First-principles data

Within MS0, Sr2IrAuC in P4/mmm, no. 123 (remark: doubtful: it includes the strain energy of another functional's geometry) is found to have a formation energy per atom of -0.30 eV/atom.